Calculated properties

Crystal; Space group; Theory; Result
ZrNbAs; Pmmn; DFT (r2SCAN); "number of electrons in occupied 4d states per Zr atom 3.2; occupied Zr 4d band centre relative to E_F -2.46 eV; number of electrons in occupied 4d states per Nb atom 4.3; occupied Nb 4d band centre relative to E_F -2.58 eV; number of electrons in occupied 4s states per As atom 1.4; occupied As 4s band centre relative to E_F -12.32 eV"
ordered ReTe₁.₅S₀.₅; P1̄; r2SCAN+rVV10; "number of electrons in occupied 5d states per Re atom 5.9; occupied Re 5d band centre relative to the VBM -3.13 eV; number of electrons in occupied 5s states per Te atom 1.8; occupied Te 5s band centre relative to the VBM -11.68 eV; number of electrons in occupied 5p states per Te atom 4.1; occupied Te 5p band centre relative to the VBM -3.47 eV"
YPt₉Sn₂; P4/mmm; DFT (r2SCAN); "number of electrons in occupied 5p states per Sn atom 2.5; occupied Sn 5p band centre relative to E_F -5.31 eV"
FrFeI₃; C2/c; r2SCAN+U+rVV10; "number of electrons in occupied 3d states per Fe atom 6.3; occupied Fe 3d band centre relative to the VBM -3.88 eV; number of electrons in occupied 5p states per I atom 5.6; occupied I 5p band centre relative to the VBM -1.47 eV"